Compound; Symmetry; System; Theory; Remark; Result
Hf₄NbN₄; I4/m, No. 87; -; DFT (r2SCAN); -; atomic volume 12.6 Å^3/atom
NaAg₂AlF₆; Fm3̄m, No. 225; external pressure of 4.5 GPa; TASK; doubtful; hole effective mass m_h* harmonically averaged over directions 3.178 m₀
RhNiCuIn2; P3m1; at 3 GPa; SevenNet-0 (machine-learned potential); -; atomic volume 16.5 Å^3/atom
scheelite-type HfGeO₄; -; -; DFT-PBEsol; -; "absorption edge at α = 10 μm⁻¹ 4.649 eV; R at 589 nm 14.61 %; refractive index at 589 nm 2.237; extinction coefficient at 589 nm 0.000; refractive index at 193 nm 2.978; extinction coefficient at 193 nm 0.785"